Calculations on Sc4C in P-3m1, No. 164 with r2SCAN meta-GGA yield an unscreened Drude plasma energy of 2.23 eV, a lowest of the three principal unscreened plasma energies of 0.54 eV, a lowest volume plasmon energy E_p of 5.45 eV, a solar absorptance of an opaque sample of 55 %, a visible light transmittance of a 10 nm film of 29 % and an energy width ΔE of the hyperbolic window of 0.05 eV.
With HSE06 hybrid DFT, we obtain for CoFrBr3 in P63/mmc, No. 194 a max. abs. magnetic moment per Co atom (within atomic spheres) of 2.68 Bohr magnetons.
With r2SCAN+rVV10, we obtain for Rb2GdCl5 in Pnma a 4p-projected electron count per Rb site in the occupied bands of 6.0, a VBM-referenced center of mass of the occupied Rb 4p partial DOS of -8.18 eV, a 5d-projected electron count per Gd site in the occupied bands of 1.6, a 4f-projected electron count per Gd site in the occupied bands of 7.1, a VBM-referenced center of mass of the occupied Gd 4f partial DOS of -3.15 eV and a 3p-projected electron count per Cl site in the occupied bands of 5.6.
Calculations on BiY6As3S2 in C2/m, No. 12 with r2SCAN meta-GGA yield a formation energy from the elements of -1.83 eV atom⁻¹.